Computed values

Compound; Space group; System; Method; Remark; Formation energy [eV]
Au3CuSn4; P-3m1; neutral Au vacancy (site 3 of 4), 48-atom cell, from the pure elements; PET-OMat-S (machine-learned potential); -; 1.00
TiCuAl; I4mm; neutral Ti vacancy, 27-atom cell, from the pure elements; vdW-DF-C09; doubtful: it includes the strain energy of another functional's geometry; 2.67
tetragonal AgPtZr4; P4/mmm; neutral Ag on the Zr site (14-fold site), vs. pure elements, 24 atoms/cell; BEEF-vdW; doubtful: it includes the strain energy of another functional's geometry; 0.88
orthorhombic Pd3Ba2As3; Immm; neutral vacant Ba site (next to 6 As and 8 Pd), vs. pure elements, 32 atoms/cell; r2SCAN meta-GGA; -; 4.39
orthorhombic ordered In0.5Al0.5P0.25As0.75; Amm2; neutral vacant As site (site 1 of 2), vs. pure elements, 32 atoms/cell; mBEEF; doubtful: it includes the strain energy of another functional's geometry; 3.51
monoclinic ZrSSe; P2/m; neutral vacant Zr site (next to 2 S and 4 Se), vs. pure elements, 24 atoms/cell; SevenNet-l3i5 (machine-learned potential); doubtful: it includes the strain energy of another functional's geometry; 6.52
trigonal PdScSi; P31m; neutral Sc self-interstitial, vs. pure elements, 27 atoms/cell; DFT (PBEsol); -; 3.42
Ca4Y3ScTe8; R-3m; neutral Ca-on-Te antisite (next to 3 Ca, 1 Sc and 2 Y), 32-atom cell, from the pure elements; HSE06 hybrid DFT; doubtful: it includes the strain energy of another functional's geometry; 5.40